{"formula": "octafluorocyclobutane adsorbed on amorphous HfO2 with 6.7 OH per nm²", "case": "molecularly adsorbed at 0.84 per nm²", "xc": "ωB97M-V//r2SCAN+rVV10", "remark": "not checked against measurements; one small patch, and a learned potential made the glass", "E_slab+ads − E_slab − E_ads,free [eV]": -0.68}
{"formula": "gaseous MoCl3(NCMe)⁻", "case": "quintet, anion of: (acetonitrile)trichloromolybdenum", "xc": "ωB97X-D3(BJ)", "largest angle subtended at Mo by Cl and N [degrees]": 180}
{"formula": "Ga-Zn-O in the amorphous phase (Ga:Zn at. ratio 2:1)", "case": "Ga atom (neighbours O at 1.81, 1.82 and 2.00 Å; nearest metal Ga at 2.65 Å; 2.53 Å from the defect) with the most spin in its sphere at an O vacancy holding one H (charge 0; as H on metal; the missing O was bonded to 2 Ga and 2 Zn; nearest metals Zn at 1.7 Å, Ga at 2.1 Å, Zn at 2.4 Å, Ga at 2.5 Å and Ga at 3.5 Å)", "xc": "r2SCAN", "remark": "not checked against measurements; a learned potential made the glass; this method's Ga and In couplings were 30 to 70% too small in two measured radicals; the isotropic part lacks core polarization; this form is never the stable one in HSE06", "A_iso(⁶⁹Ga) [MHz]": 1597, "smallest-magnitude ⁶⁹Ga A-tensor principal value [MHz]": 1534, "intermediate-magnitude principal value of the ⁶⁹Ga hyperfine tensor [MHz]": 1541, "largest-magnitude principal value of the ⁶⁹Ga hyperfine tensor [MHz]": 1715}
{"formula": "electron-impact ion-pair formation from gas-phase WO(OH)2 yielding WO(OH)⁺ and OH⁻", "xc": "PBE0-D3(BJ)//ωB97X-D3(BJ)", "remark": "not checked against measurements", "0 K thermochemical threshold energy [eV]": 11.60}
{"formula": "InGaZnO4 in the amorphous phase", "case": "O atom (bonded to 1 Ga and 2 Zn; 2.76 Å from the defect) at interstitial H (charge +1; as a hydroxyl; nearest metals In at 2.6 Å, In at 2.7 Å, Ga at 3.0 Å, Ga at 3.0 Å and Zn at 3.4 Å)", "xc": "r2SCAN", "remark": "not checked against measurements; a learned potential made the glass; without the cell's charged background, about 0.2 eV higher per unit of positive charge; with the core hole its sign may differ", "O 1s binding energy shift without final-state effects, relative to the O average in the defect-free film [eV]": -0.21, "O 1s binding energy shift in the initial-state approximation, relative to the same atom without the defect [eV]": 0.12}
{"formula": "amorphous In-Ga-Zn-O (In:Ga:Zn = 2:1:1)", "case": "Zn atom (bonded to 4 O; 2.69 Å from the defect) at interstitial H (charge -1; as H on metal; nearest metals Ga at 1.8 Å, In at 2.1 Å, Zn at 2.6 Å, Zn at 2.7 Å and In at 3.0 Å)", "xc": "HSE06 on r2SCAN geometries", "remark": "such values missed their lab check; a learned potential made the glass; usually not the lowest form at this charge", "C_Q(⁶⁷Zn) [MHz]": -21.5}
{"formula": "amorphous In-Ga-Zn-O (In:Ga:Zn = 2:1:2)", "case": "Zn atom (bonded to 5 O; 3.64 Å from the defect) at interstitial H (charge -1; as H on metal; nearest metals Ga at 1.7 Å, Ga at 1.8 Å, In at 2.7 Å, Zn at 3.0 Å and Ga at 3.3 Å)", "xc": "LAK on r2SCAN geometries", "remark": "such values missed their lab check; a learned potential made the glass; usually not the lowest form at this charge", "C_Q(⁶⁷Zn) [MHz]": -15.8}
{"formula": "a-Ga-Zn-O (Ga:Zn = 5:1) containing an O_i defect", "case": "at a site where it rests at charge 0 as a peroxide ion, with O bonded to Ga at 1.90 Å, Ga at 2.23 Å, Zn at 2.36 Å, and O bonded to Ga at 1.96 Å, Ga at 2.08 Å", "xc": "r2SCAN", "remark": "a learned potential made the glass; not checked against measurements, and a related check on crystals missed; a single hole may be bound too weakly; one site in one model", "effective U of the defect [eV]": -0.29}
{"formula": "bare NiAl (110) substrate", "case": "Al atom (bonded to C and 2 Cl, and to Ni of the surface) of intact adsorbed AlMeCl2, 1.08 nm⁻² coverage", "xc": "r2SCAN+rVV10", "r(Al-C) [Å]": 1.94, "r(Al-Cl) [Å]": 2.29, "adsorbate–surface Al–Ni bond length [Å]": 2.36, "vertical offset Δz from the highest non-H atom of the pre-adsorption surface [Å]": 2.2}
{"formula": "bare TiN(100) versus amorphous Al2O3 with 7.2 OH per nm²", "case": "initial uptake of tetrakis(dimethylamido)molybdenum after the inhibitor aniline (100 Pa; a layer with a one-molecule gap in each cell wherever it stays), precursor at 10 Pa", "xc": "transition-state theory on optB88-vdW//r2SCAN+rVV10 (no better than guessing on published processes)", "remark": "r2SCAN+rVV10 missed its lab check on sticking probabilities; first steps on ideal surfaces, not a film's selectivity; one patch of a glass that a learned potential made; the slab has a lower form; this approach missed its lab check on selectivity; uptake on TiN(100) is rough", "log10 of the uptake rate ratio, TiN(100) versus Al2O3, 150 °C": -19.9}
{"formula": "diamond cubic silicon", "sg": "No. 227", "case": "tin–hydrogen defect pair (Sn_Si–H_i), charge 0, spin 1/2, about C3v symmetry, nucleus: Si with 4 Si at 2.35 to 2.36 Å, 6.02 Å from the atom with the most spin, mean of 3 alike", "xc": "HSE06", "remark": "this charge is never the stable one; sensitive to the k-mesh", "net unpaired spin inside the atomic Voronoi polyhedron [electrons]": 0.012, "s contribution to the site's PAW-sphere spin magnetisation [electrons]": 0.001, "PAW-sphere p spin population of the atom [electrons]": 0.004}
{"formula": "bare AlN(10-10) slab", "case": "recoil ejection of N from the surface, topmost N, bonded to 3 Al atoms of the slab, initial velocity along the outward normal, 0.93 nm² supercell, T = 0 K", "xc": "r2SCAN molecular dynamics", "remark": "not checked against measurements; from the kinematics of one elastic head-on hit from behind, so not a sputtering threshold", "minimum He ion energy needed to transfer the threshold recoil energy [eV]": 15.6, "minimum Ne ion energy needed to transfer the threshold recoil energy [eV]": 11.2, "minimum Ar ion energy needed to transfer the threshold recoil energy [eV]": 14.0, "minimum Kr ion energy needed to transfer the threshold recoil energy [eV]": 22.0, "minimum Xe ion energy needed to transfer the threshold recoil energy [eV]": 31.0, "minimum electron kinetic energy needed to reach the recoil threshold [keV]": 64.8}
{"formula": "gas-phase reaction In(OMe)3 + HF → InF(OMe)2 + MeOH", "xc": "r2SCAN-D4//PBE0-D3(BJ)", "remark": "not checked against measurements", "ΔH(298 K) of reaction [kJ mol⁻¹]": -39.4}
{"formula": "Y substituting for Zr paired with an O vacancy at the 180° domain wall on (100) in polar orthorhombic (Pca2₁) ZrO2", "case": "with the tetragonal pattern reversed and the polar layers in register, charge +1, defect at (0, 0, 0) and (-0.25, -0.25, 0.25) of the non-polar parent's cell, 3-fold O site, one defect per 51 Å² of wall", "xc": "r2SCAN on r2SCAN+rVV10 geometries", "remark": "not checked against measurements; the wall slides freely from some places; the wall is held partway through a step, so it depends on the defects' spacing; uncorrected for its images' field, which can attract the wall", "defect binding energy at the domain wall, where positive values favour binding [eV]": 1.083}
{"formula": "AlMe3 adsorbed on bare WC(0001), ending in W", "case": "molecularly adsorbed at 1.14 per nm²", "xc": "rev-vdW-DF2", "remark": "the same calculation in r2SCAN+rVV10 missed its lab check; at best metastable, as a reacted form is lower in r2SCAN+rVV10", "energy of adsorption from one-half of an isolated hexamethyldialuminum molecule [eV]": -1.70}
{"formula": "an adlayer of NH on Mo(111)", "case": "1.2 nm² cell", "xc": "r2SCAN+rVV10//rev-vdW-DF2", "remark": "the surface itself rearranges", "mean energy of formation per adsorbate from NH3(g) and H2(g) at 9.2 per nm² [eV]": -0.85, "mean energy of formation per adsorbate from NH3(g) and H2(g) at 11.6 per nm² [eV]": -0.76, "mean energy of formation per adsorbate from NH3(g) and H2(g) at 12.5 per nm² [eV]": -0.65, "mean energy of formation per adsorbate from NH3(g) and H2(g) at 17.5 per nm² [eV]": -0.24, "mean energy of formation per adsorbate from NH3(g) and H2(g) at 19.1 per nm² [eV]": -0.11}
{"formula": "(101) face of alpha-cristobalite SiO2 carrying 4.9 hydroxyls per square nanometre as single silanols", "case": "surface O atom (bonded to 2 Si; 1.3 Å below the surface's top heavy atom; one of 4 alike)", "xc": "r2SCAN ΔSCF on r2SCAN+rVV10 geometries", "remark": "its lab check passed, but had no case like this", "vacuum-referenced O 1s core-level binding energy calibrated against one experimental peak [eV]": 538.13, "XPS chemical shift of O 1s from the substrate component [eV]": 0.16, "initial-state contribution to the O 1s core-level shift relative to the substrate peak [eV]": 0.02, "relaxation contribution to the O 1s chemical shift with respect to the substrate peak [eV]": 0.14}
{"formula": "gas-phase dissociative ionization e⁻ + SnH2(OMe)2 → SnH(OMe)2⁺ + H + 2 e⁻", "xc": "ωB97M-V//ωB97X-D3(BJ)", "remark": "not checked against measurements", "0 K thermochemical threshold energy [eV]": 10.43}
{"formula": "gaseous GaMe(OAc)⁻", "case": "singlet, anion of: (acetato)(methyl)gallium", "xc": "ωB97X-D3(BJ)", "centre-to-ligand Ga–C distance [Å]": 2.078, "minimum Ga–O distance between central atom and ligand [Å]": 2.307, "center-to-ligand d_max(Ga–O) [Å]": 2.389, "bond angle ∠(C–Ga–O) [degrees]": 90, "bond angle ∠(O–Ga–O) [degrees]": 56}
{"formula": "dangling bond of O3≡Si• type near the Si(110)/SiO2 interface", "case": "4.3 angstroms inside the SiO2 (amorphous) from interface 2", "xc": "r2SCAN", "remark": "one site in one model; shallow levels aren't counted", "stable charge state q for EF = EV (Si) [e]": 1, "stable defect charge at the n-type limit of the Si gap (EF = E_CBM) [e]": 0.00}
{"formula": "splitting of a free, rearranged WH6⁺ ion into neutral WH5 and a singly charged hydrogen cation", "xc": "ωB97M-V//ωB97X-D3(BJ)", "remark": "not checked against measurements", "ΔE of dissociation at 0 K [eV]": 7.54}
{"formula": "reaction Si(CH3)2(N(C(CH3)(NCH3))(CH3))* → Si(CH3)(N(C(CH3)(NCH3))(CH3))* + CH3* on Cu(111)", "xc": "RPBE//rev-vdW-DF2", "remark": "not checked against measurements", "reaction energy with each species adsorbed separately [eV]": 0.95}
{"formula": "pseudomorphic Nb film on Al(111)", "case": "3 monolayers", "xc": "r2SCAN+rVV10", "work function Φ [eV]": 4.93, "d_min between first-ML atoms and substrate Al [Å]": 2.85, "unsigned Hirshfeld spin moment per atom in the outermost layer [Bohr magnetons]": 0.00, "top-layer d-band centroid relative to the Fermi energy [eV]": 0.86}
{"formula": "3C-silicon carbide", "sg": "No. 216", "case": "substitutional manganese impurity at the carbon site, charge state +2, 3 unpaired electrons, off-site Mn resembling a vacancy-interstitial pair", "xc": "PBEsol", "remark": "from a small supercell, whose images affect the defect strongly", "Mn–C distance for the 3 nearest C atoms among the neighbors of Mn and of its initial site [Å]": 2.03, "Mn–C stretching force constant for the 3 nearest C atoms among the neighbors of Mn and of its initial site [eV/Å²]": 7.4, "Mn–Si distance for the 3 nearest Si atoms among the neighbors of Mn and of its initial site [Å]": 2.21, "Mn–Si stretching force constant for the 3 nearest Si atoms among the neighbors of Mn and of its initial site [eV/Å²]": 11.2, "manganese–silicon separation for the 4th to 6th nearest Si atoms in the combined coordination environment of Mn and its original site [Å]": 2.47, "stretching constant k(Mn–Si) for the 4th–6th nearest Si among atoms neighboring Mn or its starting site [eV/Å²]": 4.4}
{"formula": "Ga2O3 in the amorphous phase", "case": "O atom (bonded to 3 Ga; 3.47 Å from the defect) at interstitial H (charge +1; as a hydroxyl; nearest metals Ga at 2.4 Å, Ga at 2.5 Å, Ga at 2.7 Å, Ga at 3.1 Å and Ga at 3.3 Å)", "xc": "LAK on r2SCAN geometries", "remark": "such values missed their lab check; a learned potential made the glass; includes a lasting rearrangement of the glass", "¹⁷O quadrupole coupling constant (C_Q) [MHz]": 6.56}
{"formula": "B-substituted Ga0.75Sc0.25N in the zinc blende structure, with a B cation site fraction of 16.7%", "case": "no applied stress, one SQS realization with cell contents Ga28Sc12B8N48", "xc": "r2SCAN", "remark": "not checked against measurements", "lattice parameter a [Å]": 4.479}
{"formula": "perovskite (CaTiO3)_8 cell with N occupying 2 of the O positions and 1 more left vacant", "case": "minimum-energy configuration among those sampled, fully optimized, P1 symmetry, a ≤ b ≤ c in pseudocubic notation", "xc": "PBEsol on r2SCAN+rVV10 geometries", "remark": "not checked against measurements", "mean Ca Born charge Z* parallel to a [e]": 2.42, "mean Born effective charge Z*bb of Ca [e]": 2.39, "average c-axis Born charge of calcium [e]": 2.53, "mean Ti Born charge Z* parallel to a [e]": 6.44, "mean Born effective charge Z*bb of Ti [e]": 6.59, "average c-axis Born charge of titanium [e]": 6.02}
{"formula": "gaseous GeH2(iPr)", "case": "name: dihydrido(isopropyl)germanium", "xc": "binary-encounter-Bethe (BEB) theory on Hartree-Fock orbitals with an ωB97M-V threshold", "remark": "not checked against measurements", "electron-impact TICS at 50 eV [Å²]": 12.1, "electron-impact TICS at 70 eV [Å²]": 12.5, "electron-impact TICS at 100 eV [Å²]": 11.9, "electron-impact TICS at 200 eV [Å²]": 9.13, "electron-impact TICS at 500 eV [Å²]": 5.21, "electron-impact TICS at 1000 eV [Å²]": 3.12}
{"formula": "an isolated pair of neutral N and Br atoms", "case": "lowest electronic state found, the interaction energy over the bare nuclei's repulsion", "xc": "scalar-relativistic r2SCAN", "remark": "not checked against measurements", "φ(r = 0.9 Å)": 0.0171, "φ(r = 1 Å)": 0.0108, "φ(r = 1.1 Å)": 0.00641, "φ(r = 1.2 Å)": 0.00348, "φ(r = 1.3 Å)": 0.00154, "φ(r = 1.4 Å)": 0.000290}
{"formula": "gas-phase dissociative electron attachment e⁻ + NiH(acac) → NiH⁻ + acac", "case": "acac: acetylacetonato", "xc": "ωB97M-V//ωB97X-D3(BJ)", "remark": "not checked against measurements; a ground state's spin is unsure", "0 K thermochemical threshold energy [eV]": 3.10}
{"formula": "the aqueous cleavage of the W-O bond of WO2(OH)-OWO2OH (a cluster model of WO3) by H2O2 (keeping its O-O bond)", "case": "3 further explicit waters, etchant at 1 mol/L, a path on which the metal first binds the new group", "xc": "LC-ωPBE-D3(BJ)/SMD//B3LYP-D4", "remark": "this method missed its lab check; the change with temperature is unreliable; a lower path may exist; the metal has fewer neighbors than in many solids, so may react far more easily than its film; the metal may hold too few waters; ωB97M-V's barriers on metals are below measured ones; forms with a further bridge, which can be much lower, were left out", "log10 of the pseudo-first-order Eyring rate constant per bond in s⁻¹ at 80 °C and 1 mol/L etchant": 3.3}
{"formula": "amorphous In-Ga-Zn-O (In:Ga:Zn = 1:3:2)", "case": "O atom (bonded to 1 In, 1 Ga and 3 Zn; 3.98 Å from the defect) at interstitial H (charge -1; as H on metal; nearest metals In at 1.7 Å, Zn at 1.9 Å, Ga at 2.3 Å, Ga at 2.9 Å and In at 3.3 Å)", "xc": "HSE06 on r2SCAN geometries", "remark": "such values missed their lab check; a learned potential made the glass; usually not the lowest form at this charge", "¹⁷O quadrupole coupling constant (C_Q) [MHz]": 1.84}